Calculated properties

Fe7Si2 (P-3m1) by r²SCAN -> E_form -0.2 eV/atom
triclinic Ba2PbO3 (P-1) by HSE -> magnetic moment per atom 0.0 μB per atom
orthorhombic CrVO4 (Cmmm) by r²SCAN+U -> rigidity modulus 107 GPa, Young's modulus 279 GPa
orthorhombic Ba2Pb2CuFeO6 (Pnc2) by r²SCAN+U -> largest atom-resolved magnetic moment 3.91 μ_B, saturation magnetic polarisation Js 0.00 T, min(E_non-FM) − EFM -180 meV per magnetic atom